Simulation summary

low-density amorphous structure of InGaZnO4 at 5.24 grams per cubic centimetre, In atom (neighbours O at 2.15, 2.21, 2.25, 2.30 and 2.48 Å; H at 1.76 Å; nearest metal Zn at 2.91 Å; 1.76 Å from the defect) at an O vacancy holding two H (charge 0; as two H on metals; the missing O was bonded to 2 Ga and 1 Zn; nearest metals Ga at 1.7 Å, Ga at 1.9 Å, Zn at 3.4 Å, In at 3.9 Å and Ga at 4.1 Å); LAK ΔSCF on r2SCAN geometries (remark: not checked against measurements; a learned potential made the glass); core-level In 3d binding-energy shift (relative to its element's mean in the defect-free film): -0.02 eV